{"formula": "ZrAl3-type TlPd₃", "case": "neutral Hᵢ defect, supercell size: 32 atoms", "xc": "BLYP", "density of states within about 0.4 eV of the Fermi energy [states/eV per atom]": 0.359}
{"formula": "Cu3Sn", "sg": "P63/mmc", "xc": "GGA-PBE", "density of states within about 0.4 eV of the Fermi energy [states/eV per atom]": 0.259}